Calculated properties

| Crystal | Theory | Mn-S internuclear distance to the outgoing ligand in the undissociated reactant [Å] | Total Wiberg-Mayer bond order to the dissociating ligand | Relaxed bond stiffness (inverse compliance) of the bond being cleaved [N/m] | Atoms-in-molecules (AIM) charge on the leaving ligand in the reactant [e] | Electronic dissociation energy to frozen fragments [kJ mol⁻¹] |
|---|---|---|---|---|---|---|
| gas-phase reaction MnCp(CO)2(SMe2) → MnCp(CO)2 + Me2S | PBE0-D3(BJ) | 2.244 | 0.50 | 139 | 0.11 | 177 |